DFT results

CaPt$_4$Si$_{12}$ (space group No. 204) was studied in r2SCAN, where its states at the Fermi level equals 0.51 per eV per atom.
MnNbS$_4$ (space group No. 10) was studied in r²SCAN+rVV10, where its states at the Fermi level equals 0.34 per eV per atom.
Within r2SCAN, HfNbIn2 (space group P4/mmm) is found to have a states at the Fermi level of 0.44 per eV per atom.
Within r2SCAN, Pt$_8$WZn$_2$ (space group No. 12) is found to have a states at the Fermi level of 0.64 per eV per atom.